{"formula": "tetragonal Y2CoIn8", "sg": "P4/mmm", "case": "lattice fixed to that of Sc2CoIn8", "xc": "DFT-r2SCAN", "incompressibility [GPa]": 92}